Computed values

orthorhombic AlO<sub>2</sub>H (100)/cubic Si (100) heterostructure, lattice match 2 / r2SCAN+rVV10 with HSE06 band edges / valence offset (film less substrate): -4.16 eV / conduction offset (film less substrate): 2.57 eV
tetragonal InGaSb<sub>2</sub> (100) [zincblende (110)]/orthorhombic InSbS<sub>3</sub> (001) heterostructure / r2SCAN+rVV10 with HSE06 band edges / valence offset (film less substrate): 2.13 eV / conduction offset (film less substrate): 0.0879 eV
P63mc ZnO(11-20) on I41/amd BaCu2O2(100) / r2SCAN+rVV10 with HSE06 band edges / valence offset (film less substrate): -0.937 eV / conduction offset (film less substrate): -1.00 eV
ilmenite-type CaSnO<sub>3</sub> (01-12)/trigonal Pr<sub>2</sub>O<sub>2</sub>S (01-11) heterostructure / r2SCAN+rVV10 with HSE06 band edges (remark: 4f levels left out) / valence offset (film less substrate): -1.39 eV / conduction offset (film less substrate): -0.465 eV
cubic KMgF<sub>3</sub> (110)/tetragonal CuInSe<sub>2</sub> (110) heterostructure / r2SCAN+rVV10 with HSE06 band edges / valence offset (film less substrate): -5.44 eV / conduction offset (film less substrate): 3.62 eV
P63mc CdBr2(0001) [4H polytype] on P63/mmc MoTe2(0001), fit 2 / r2SCAN+rVV10 with HSE06 band edges / valence offset (film less substrate): -2.72 eV / conduction offset (film less substrate): -0.0436 eV
cubic CaF<sub>2</sub> (110)/cubic AlAs (110) heterostructure / r2SCAN+rVV10 with HSE06 band edges / valence offset (film less substrate): -5.66 eV / conduction offset (film less substrate): 1.85 eV
cubic Xe (110)/monoclinic As<sub>2</sub>Te<sub>3</sub> (201) heterostructure / r2SCAN+rVV10 with HSE06 band edges / valence offset (film less substrate): -3.10 eV / conduction offset (film less substrate): 3.20 eV
tetragonal Si<sub>3</sub>Ge (210) [diamond structure (310)]/rhombohedral RbTmS<sub>2</sub> (10-14) heterostructure / r2SCAN+rVV10 with HSE06 band edges (remark: 4f levels left out) / valence offset (film less substrate): 1.56 eV / conduction offset (film less substrate): -0.801 eV
SiO<sub>2</sub> (001) (I-42d)/cubic BaZrO<sub>3</sub> (100) heterostructure / r2SCAN+rVV10 with HSE06 band edges / valence offset (film less substrate): -2.71 eV / conduction offset (film less substrate): 0.436 eV
TiO<sub>2</sub> (101) (I4<sub>1</sub>/amd)/cubic CaF<sub>2</sub> (111) heterostructure / r2SCAN+rVV10 with HSE06 band edges / valence offset (film less substrate): 2.43 eV / conduction offset (film less substrate): -3.47 eV
tetragonal AgGaS<sub>2</sub> (101)/cubic ZnS (110) heterostructure / r2SCAN+rVV10 with HSE06 band edges / valence offset (film less substrate): 0.0655 eV / conduction offset (film less substrate): -1.07 eV